Computed values

1. CaIrB in P-6m2: r2SCAN+rVV10 atomic volume 17 Å^3/atom